Calculated properties

Q: What does r²SCAN give for an O atom (bonded to 3 Ga; 2.98 Å from the defect) at an O vacancy (charge 0; the missing O was bonded to 1 In and 2 Ga; nearest metals Ga at 1.7 Å, Ga at 1.8 Å, In at 2.6 Å, In at 3.2 Å and Zn at 3.5 Å) in amorphous phase of In-Ga-Zn-O with 2:3:1 cation stoichiometry (remark: not checked against measurements; a learned potential made the glass; with the core hole its sign may differ)?
A: The initial-state contribution to the O 1s binding energy shift from the average over O atoms in the defect-free film is 0.25 eV and the defect-induced initial-state shift in the O 1s binding energy of the same atom is 0.07 eV.

Task: estimate the RPBE//rev-vdW-DF2 result for H2O(ads) on Ti5Si3(0001) with Si/Ti termination (remark: the same calculation in rev-vdW-DF2 missed its lab check; the program warned about an electronic state).
Answer: E_ads (negative if bound) -0.52 eV

Task: estimate the r2SCAN+rVV10 result for Si2Cl6/Ti(0001), clean surface (undissociated, 0.84 molecules/nm²) (remark: this method missed its lab check; the slab's magnetism is unchecked; the slab's magnetism is probably much exaggerated; at best metastable, as a reacted form is lower in r2SCAN+rVV10).
Answer: adsorption energy E_ads (negative = exothermic) -0.57 eV

Q: What does rev-vdW-DF2 give for the band of the symmetric N-C stretch of CH3 bonded to N (the higher in wavenumber of 2 such; 3 modes per cell) at the reacting site after the step Hf(NMe2)4 → Hf(NMe2)3* + NMe2* on adsorbate-free AlN(10-10) (A_cell = 0.9 nm²) (remark: the product may have lower forms)?
A: The intensity-weighted mean harmonic frequency is 926 cm^-1.

Task: estimate the HISS result for the vacancy-vacancy pair (VO–VO) in α-quartz SiO2 (overall spin moment 0 μB when the defect charge is 0, 1 μB when it is -1, metastable arrangement when it is 0) (remark: such values missed their lab check).
Answer: reorganization energy in charge state 0, from the optimized geometry of charge state -1 1.37 eV, Huang–Rhys factor S for relaxation in charge state 0 from the geometry of charge state -1 47, effective vibrational quantum ħΩ at charge 0 along the generalized coordinate Q between charge states 0 and -1 24 meV, reorganization energy in charge state -1, from the optimized geometry of charge state 0 1.46 eV, Huang–Rhys factor S for relaxation in charge state -1 from the geometry of charge state 0 46 and effective vibrational quantum ħΩ at charge -1 along the generalized coordinate Q between charge states 0 and -1 26 meV

Task: estimate the CCSD(T)//ωB97X-D3(BJ) result for the gas-phase protolysis HfF4 + CH3C(O)OH → Hf(CH3C(O)O)F3 + HF (remark: the same calculation in ωB97M-V missed its lab check on transition metals' reaction enthalpies).
Answer: enthalpy of reaction at 298 K -11.1 kJ/mol

Task: estimate the r²SCAN result for an O atom (bonded to 1 In and 2 Ga; 2.50 Å from the defect) at interstitial H (charge -1; as a hydroxyl; nearest metals Ga at 2.3 Å, Ga at 2.5 Å, In at 2.6 Å, Ga at 2.6 Å and In at 2.9 Å) in amorphous indium gallium oxide with an atomic In:Ga ratio of 1:1 (remark: such values missed their lab check; a learned potential made the glass; metals trap two of the electrons, and in HSE06 such forms are almost never as stable as charge +1; includes a lasting rearrangement of the glass).
Answer: ¹⁷O NMR quadrupolar coupling parameter C_Q 4.87 MHz and asymmetry parameter of the nuclear quadrupole interaction 0.69

Task: estimate the HSE06 ΔSCF on r2SCAN+rVV10 geometries result for a surface Ga atom (bonded to 5 O, and to F of the adsorbate; 1.6 Å below the adsorbate-free surface's top heavy atom) beside reacted NF3 (split into NO (with O from the slab, with no bond to the surface) and 3 × F (on Ga)) on pristine β-Ga2O3(010) (0.73 nm⁻² coverage) (remark: its lab check passed, but had no case like this; the surface is metastable, as it has a lower form; other products may be lower).
Answer: Ga 2p3/2 BE shift from the substrate signal 0.57 eV

Task: estimate the ωB97M-V/SMD//B3LYP-D4 result for the aqueous cleavage of the Si-N bond of Si(NHSiH3)(NH2)2-NH2 (a cluster model of silicon nitride) by water (helped by NH3) (3 further explicit waters, etchant at 1 mol/L, an alternative to the lowest path found, associative path) (remark: this method missed its lab check; ωB97M-V's Si-N barriers are far below those from measured etch rates).
Answer: Gibbs free energy barrier at 25 °C (largest rise from the reactants or any preceding minimum) 69.3 kJ/mol

Task: estimate the r²SCAN result for Ru at the coincidence interface of Mo(110) with Ru(0001) (solute coverage 1 atom per 1.05 nm², 15:16 coincidence cell, 24.7° rotation, Ru strained 3% and 0.9%) (remark: not checked against measurements; an idealized interface, with no sites tried inside the Ru).
Answer: E_seg^FS, solute from a bulk substitutional site in Mo to the Mo fracture surface (negative = binding) -0.60 eV

Task: estimate the ωB97M-V/SMD//B3LYP-D4 result for the aqueous oxidation of the Zn-Se bond of Zn(OH)(H2O)2-SeH (a cluster model of ZnSe) by Br2 (3 further explicit waters, etchant at 1 mol/L, multistep oxidation) (remark: this method missed its lab check; the change with temperature is unreliable; the metal has fewer neighbors than in many solids, so may react far more easily than its film; the metal may hold too few waters; ωB97M-V's barriers on metals are below measured ones).
Answer: Gibbs free energy barrier at 80 °C (largest rise from the reactants or any preceding minimum) 24.6 kJ/mol and log₁₀(k_TST/s⁻¹) per bond (80 °C, [etchant] = 1 M) 9.2

Task: estimate the PBE0-D3(BJ)/SMD//B3LYP-D4 result for Si–H bond scission in SiH2(OH)-H by F⁻(aq) (associative attack at 1 molar etchant, with 3 more water molecules included explicitly) (remark: this method missed its lab check).
Answer: Gibbs free energy barrier at 25 °C (largest rise from the reactants or any preceding minimum) 86.5 kJ/mol and log₁₀(k_TST/s⁻¹) per bond (25 °C, [etchant] = 1 M) -2.4